Calculated properties

With revTPSS, we obtain for Mn2Pd12BiSb (I4/mmm) (no spin) a density of states within about 0.4 eV of the Fermi energy of 1.423 states/eV per atom. Calculations on body-centered tetragonal indium metal with optB88-vdW yield a density of states within about 0.4 eV of the Fermi energy of 0.426 states/eV per atom. Calculations on BaTa$_3$O$_8$ (P2$_1$/m, monoclinic) with BEEF-vdW yield a density of states within about 0.4 eV of the Fermi energy of 0.257 states/eV per atom. Calculations on CaTi$_2$O$_4$ (Cmcm, orthorhombic) with GFN1-xTB (tight binding) yield a density of states within about 0.4 eV of the Fermi energy of 0.844 states/eV per atom. With HISS+SOC, we obtain for PbSi$_5$Ge$_6$ (P3m1, trigonal) a density of states within about 0.4 eV of the Fermi energy of 0.105 states/eV per atom. With r2SCAN+D3(BJ), we obtain for V$_2$SnPt$_2$Te$_{10}$ (Cm, monoclinic) a density of states within about 0.4 eV of the Fermi energy of 0.430 states/eV per atom, a degree of spin polarisation around E$_F$ of 28.45 % and a maximum site-projected spin moment of 2.029 Bohr magnetons. With PBEsol+SOC, we obtain for CrAl3 (I4/mmm) a density of states within about 0.4 eV of the Fermi energy of 0.465 states/eV per atom, a maximum site-projected spin moment of 1.759 Bohr magnetons and a maximum absolute local orbital moment of 0.011 Bohr magnetons. With DFT-LDA, we obtain for Ni2Se3S (C2/m) (+0.75% biaxial strain in the (010) plane) a density of states within about 0.4 eV of the Fermi energy of 0.494 states/eV per atom. Calculations on Co$_5$Si (Cmmm, orthorhombic) (FM) with MGGAC yield a density of states within about 0.4 eV of the Fermi energy of 0.518 states/eV per atom, a degree of spin polarisation around E$_F$ of -34.40 % and a maximum site-projected spin moment of 1.704 Bohr magnetons. Calculations on Sc$_9$Al$_3$N$_2$ (P$\bar{3}$m1, trigonal) (under 12 GPa pressure) with r2SCAN meta-GGA (remark: doubtful: the average over energy may be far from the value at the Fermi level itself, and can even change the other way) yield a density of states within about 0.4 eV of the Fermi energy of 0.702 states/eV per atom. With DFT (PBEsol), we obtain for AgNi$_8$In$_3$ (R3m, rhombohedral) ((10$\bar{1}$0) biaxial strain, ε = +1.5%) a density of states within about 0.4 eV of the Fermi energy of 1.112 states/eV per atom, a strain energy per atom of 3.503 meV atom⁻¹ and a mean in-plane stress (negative in compression) of 2.835 GPa. With DFT-LDA, we obtain for mercury monoxide (HgO) (Pnma, orthorhombic) (using the SnO cell parameters) a density of states within about 0.4 eV of the Fermi energy of 0.213 states/eV per atom. With r2SCAN meta-GGA, we obtain for La$_6$As$_2$SbBi$_3$ (C2/m, monoclinic) ((010) biaxial strain, ε = -1%) a density of states within about 0.4 eV of the Fermi energy of 0.139 states/eV per atom, a strain energy per atom of 2.431 meV atom⁻¹ and a mean in-plane stress (negative in compression) of -1.141 GPa. With LAK, we obtain for Ti$_3$W$_3$Al$_2$C$_4$ (P3m1, trigonal) (uniaxially strained by +1.6% along [0001]) a density of states within about 0.4 eV of the Fermi energy of 0.374 states/eV per atom. With AM05, we obtain for CaPdGa (P2$_1$/c, monoclinic) a density of states within about 0.4 eV of the Fermi energy of 0.406 states/eV per atom. Calculations on TiNbAl$_6$ (Cmme, orthorhombic) (under 8 GPa pressure) with LAK yield a density of states within about 0.4 eV of the Fermi energy of 0.267 states/eV per atom. With DFT (PBEsol), we obtain for Mo$_6$Ni$_7$ (R$\bar{3}$m, rhombohedral) (uniaxially strained by +1% along [1$\bar{1}$00]) a density of states within about 0.4 eV of the Fermi energy of 1.189 states/eV per atom, a strain energy per atom of 0.975 meV atom⁻¹ and a uniaxial stress σ (positive in tension) of 2.492 GPa. Calculations on NbMo2Mn6Si3 (C2/m) with r2SCAN meta-GGA yield a density of states within about 0.4 eV of the Fermi energy of 0.702 states/eV per atom. With DFT (PBEsol), we obtain for AuSnSb (P4/nmm, tetragonal) (remark: doubtful) a density of states within about 0.4 eV of the Fermi energy of 0.330 states/eV per atom and a total energy with respect to the F$\bar{4}$3m-ordered phase of 6.958 meV atom⁻¹. With r2SCAN meta-GGA, we obtain for VPt$_3$Se$_6$Te$_2$ (P3m1, trigonal) (uniaxially strained by +2% along [11$\bar{2}$0]) (remark: doubtful: the cells may differ in a second way, such as a distortion that only some of them made, so their differences needn't come from the stated change) a density of states within about 0.4 eV of the Fermi energy of 0.346 states/eV per atom. Calculations on Ni$_2$GeS$_4$ (Fd$\bar{3}$m, cubic) with DFT (PBEsol) yield a density of states within about 0.4 eV of the Fermi energy of 0.653 states/eV per atom. With BEEF-vdW, we obtain for Sc$_3$Co$_2$Ga (P4/mmm, tetragonal) (FM) a density of states within about 0.4 eV of the Fermi energy of 0.528 states/eV per atom, a degree of spin polarisation around E$_F$ of 18.97 % and a maximum site-projected spin moment of 0.800 Bohr magnetons. Calculations on SrCa2Cu9 (R-3m) (-3% biaxial strain in the (0001) plane) with DFT (PBEsol) yield a density of states within about 0.4 eV of the Fermi energy of 0.439 states/eV per atom, a strain energy per atom of 11.21 meV atom⁻¹ and a mean in-plane stress (negative in compression) of -3.774 GPa. Calculations on Sr4Ni3PdIn4 (Pm) with optPBE-vdW yield a density of states within about 0.4 eV of the Fermi energy of 0.636 states/eV per atom.